First-principles data

## Mg1 Rh2 Ti1 (#123)
r²SCAN results
electrons per atom (filled shells, Ti 3d): 2.7
band centre from the Fermi level (filled shells, Ti 3d): -3.00 eV
electrons per atom (filled shells, Rh 4d): 8.5
band centre from the Fermi level (filled shells, Rh 4d): -3.06 eV

## Al3 Co1 Ge2 La3 (#189)
r²SCAN results
nearest neighbours (Co–Al): 2.70 Å
nearest neighbours (La–Co): 2.91 Å
nearest neighbours (Al–Ge): 2.93 Å